Simulation summary

When RbCsGeBrCl3 in Imm2, No. 44 is calculated with HSE (remark: doubtful: the cell and its end members may not have kept one structure), the formation energy referenced to the I4mm phases of CsRbGeBr4 and CsRbGeCl4 is 12.13 meV/atom.